Calculated properties

formula & symmetry & theory & remark & result \\
\hline
FeAl2(PO4)3 & P1, No. 1 & r2SCAN+U & - & formation energy -2.69 eV/atom \\
SnSbSe & R-3m, No. 166 & r2SCAN+rVV10 & - & number of 5s electrons per tin atom in filled states 1.7; VBM-referenced center of mass of the occupied Sn 5s partial DOS -6.95 eV; number of 5p electrons per tin atom in filled states 2.0; number of 5s electrons per antimony atom in filled states 1.7; VBM-referenced center of mass of the occupied Sb 5s partial DOS -9.94 eV; number of 5p electrons per antimony atom in filled states 3.2 \\
PtIn & P63/mmc, No. 194 & DFT (r2SCAN) & - & number of 5d electrons per platinum atom in filled states 9.0; occupied Pt 5d band center relative to the Fermi level -3.17 eV; number of 5s electrons per indium atom in filled states 1.2; occupied In 5s band center relative to the Fermi level -5.62 eV; number of 5p electrons per indium atom in filled states 1.8; occupied In 5p band center relative to the Fermi level -3.68 eV \\
YIr2In7 & I4/mmm & DFT (r2SCAN) & - & Y 4d partial density of states at the Fermi level per eV per Y atom 0.70; Ir 5d partial density of states at the Fermi level per eV per Ir atom 0.62; In 5s partial density of states at the Fermi level per eV per In atom 0.047; In 5p partial density of states at the Fermi level per eV per In atom 0.31 \\
Na2ZnB6O11 & C2/c & DFT (r2SCAN) & - & hole effective mass mh* at 3° from [001] 3.9 m_e; hole mass 3° off the bc-plane normal 34 m_e; hole effective mass along b 47 m_e \\
ScTaPt2Sn2 & Pmn21, No. 31 & hybrid DFT (HSE06) & - & calculated bandgap 1.02 eV \\
MgGeTe2 & R-3m & r2SCAN+rVV10 & - & basal-plane hole effective mass 0.70 m_e; hole effective mass along the c axis 0.63 m_e \\
Zr3Ni2Ga6 & Pmmn, No. 59 & DFT (r2SCAN) & - & number of 4d electrons per zirconium atom in filled states 3.2; occupied Zr 4d band center relative to the Fermi level -2.18 eV; number of 3d electrons per nickel atom in filled states 8.8; occupied Ni 3d band center relative to the Fermi level -1.98 eV; number of 4s electrons per gallium atom in filled states 1.1; occupied Ga 4s band center relative to the Fermi level -6.79 eV \\
Nb4GaB & P4/mcc, No. 124 & DFT (r2SCAN) & - & magnitude of CQ(Ga) 24.0 MHz; Ga NQR frequency ν_NQR (highest line) 12.0 MHz; electric field gradient (EFG) Vzz at boron nuclei 1.22 ×10²¹ V/m²; asymmetry parameter of the electric field gradient at B 0.00; magnitude of CQ(B) 1.19 MHz; B NQR frequency ν_NQR (highest line) 0.596 MHz \\
YAg(SO4)2 & R-3, No. 148 & DFT (r2SCAN) & - & magnitude of CQ(S) 5.46 MHz; S NQR frequency ν_NQR (highest line) 2.73 MHz \\
C8H8Cl2O4S & P-1, No. 2 & r2SCAN+rVV10 & - & stiffness matrix element C45 1.5 GPa; stiffness matrix element C46 -0.9 GPa; stiffness matrix element C56 -0.5 GPa \\
KCa2CeBr8 & P2/m, No. 10 & r2SCAN+U & - & local magnetic moment on Ce 1.01 μB \\
Rb3SbSe3 & P213 & DFT (r2SCAN) & - & r²SCAN bandgap excluding SOC 2.68 eV \\
C17H10Br2O4S & P-1, No. 2 & r2SCAN+rVV10 & - & formation energy -0.13 eV/atom \\
V5MnRu4 & P4/mmm, No. 123 & DFT (r2SCAN) & - & bulk modulus K 195 GPa \\
K3Bi3US8 & R-3m, No. 166 & r2SCAN+rVV10 & - & U–S nearest-neighbor distance 2.73 Å; Bi–S nearest-neighbor distance 2.83 Å; K–S nearest-neighbor distance 3.17 Å \\
Ta4VMo & P4/mmm, No. 123 & DFT (r2SCAN) & - & number of 5d electrons per tantalum atom in filled states 4.0; occupied Ta 5d band center relative to the Fermi level -1.94 eV; number of 3d electrons per vanadium atom in filled states 3.9; occupied V 3d band center relative to the Fermi level -1.54 eV; number of 4d electrons per molybdenum atom in filled states 5.4; occupied Mo 4d band center relative to the Fermi level -1.95 eV \\
InHf4Te8 & R-3m & r2SCAN+rVV10 & - & interband ε2 at 0.5 eV 4.9; interband ε2 at 0.75 eV 2.5; interband ε2 at 1 eV 5.4; interband ε2 at 1.25 eV 11; interband ε2 at 1.5 eV 12; interband ε2 at 2 eV 9.9 \\
TaCr2Si6 & C222, No. 21 & DFT (r2SCAN) & - & plasma frequency 1.14 eV; r.m.s. Fermi speed 2.33 ×10⁵ m/s; bulk resistivity × electron mean free path 98.8 ×10⁻¹⁶ Ω m²; lowest plasma frequency ωp 0.57 eV; largest intraband plasma frequency 1.66 eV; ρ × λ (best axis) 52.8 ×10⁻¹⁶ Ω m² \\
La3NiGa3Ge2 & P-62m, No. 189 & DFT (r2SCAN) & - & volume per atom 22.2 Å³ per atom \\
In4Ga5Sn & P4/nmm, No. 129 & DFT (r2SCAN) & - & interband ε2 at 0.5 eV 170; interband ε2 at 0.75 eV 105; interband ε2 at 1 eV 95; interband ε2 at 1.25 eV 69; interband ε2 at 1.5 eV 52; interband ε2 at 2 eV 25 \\
Co4Pd3 & I4/mmm, No. 139 & DFT (r2SCAN) & metallic, and in good metals electrons carry most of the heat & electronic contribution to the thermal conductivity (WF law, PBEsol, 300 K) 200 W/m-K; bulk-to-shear modulus ratio 2.33; longitudinal wave speed cL 5.41 km/s; sound velocity vT (shear mode) 2.83 km/s; average speed of sound 3.16 km/s; TD 404 K; minimum lattice thermal conductivity κ_min 1.1 W/m-K \\
TiTa2Si6 & C222, No. 21 & DFT (r2SCAN) & - & interband ε2 at 3 eV 20; interband ε2 at 5 eV 21 \\
C10H8N4 & P-1, No. 2 & r2SCAN with spin–orbit coupling & - & SOC-induced valence-band spin splitting 0.00 meV; spin-splitting parameter α of the valence band 0.00 eV Å; conduction band spin-splitting energy 0.00 meV; CB spin-splitting coefficient α 0.00 eV Å \\